Computed values

CaBiBS4 (C2/m) by GLLB-SC (remark: doubtful) → electron effective mass 0.48 m_e
orthorhombic B₂Ru, C substituting for B (C(B)), 1 out of 16 by rev-vdW-DF2 → D(E) averaged from about 0.4 eV below to about 0.4 eV above E_F 0.273 states/eV per atom
MgNi₅P₂ (No. 71), (010) face, 12.7 Å slab by BEEF-vdW → D(E) averaged from about 0.2 eV below to about 0.2 eV above E_F 0.614 states/eV per atom
ScV₂ (No. 139), (101) face, 9.0 Å slab by DFT-HSE06 → electron work function 3.54 eV
AlNb₂O₈Sc (No. 8), neutral missing O atom (V(O)) (site 3 of 8), calculated in a cell of 36 atoms by revPBE0 → calculated largest energy gap near the Fermi level 3.585 eV, calculated energy gap between occupied and unoccupied states 2.079 eV, net spin magnetisation per cell 2 μ_B
MgSb₂Sn₂ (No. 36), (100) face, 7.1 Å slab by DFT-PBEsol → electron work function 4.25 eV
orthorhombic LaO₃Ti (No. 62), Br substituting for O (Br(O)) (4-fold site), 1 out of 24 by DFT (LDA) (remark: doubtful: it includes the strain energy of another functional's geometry) → energy of substitution 6.84 eV
CuF₆Pd (No. 148) by vdW-DF-C09 → D(E) averaged from about 0.4 eV below to about 0.4 eV above E_F 0.381 states/eV per atom, spin polarization ratio near the Fermi energy -75.73 %, maximum atom-resolved spin moment 0.652 μ_B
BaCoSi₂, (100)-oriented slab, thickness ≈ 10 Å, indices referred to the ordered cell by SOGGA → calculated electronic band gap 0.00 eV
BaLiSb (No. 194), Zn substituting for Li (Zn(Li)), 1 out of 8 by DFT-HSE06 (remark: doubtful) → calculated largest energy gap near the Fermi level 0.768 eV, net spin magnetisation per cell 0.250 μ_B, maximum atom-resolved spin moment 0.003 μ_B
MnRh₂Ti (No. 123) by PBEsol+DMFT → largest long-lived d-shell local moment in the paramagnetic state 3.971 μ_B, maximum equal-time d-shell moment 4.066 μ_B
Se₃Sn₂Te (No. 31), atomically thin sheet, 1L by rVV10 → cleavage energy 0.43 J/m2
O₆S₂Sr (No. 146), atomically thin sheet, 2-layer slab by HSE06+D3 → cleavage energy 0.10 J/m2
Cr₂MoO₆V (No. 146), Bi substituting for Cr (Bi(Cr)) (site 2 of 2), 1 out of 8 by DFT-PBEsol → D(E) averaged from about 0.4 eV below to about 0.4 eV above E_F 0.358 states/eV per atom, spin polarization ratio near the Fermi energy -61.01 %, net spin magnetisation per cell 1.002 μ_B, maximum atom-resolved spin moment 2.000 μ_B
SZr₃ (No. 82), (100) face, 10.7 Å slab by DFT-r2SCAN → surface formation energy 1.74 J/m2
ScNi4Ga (F-43m), Au substituting for Ni, 1 in 16 by SevenNet-l3i5 (machine-learned potential) → energy of substitution 0.48 eV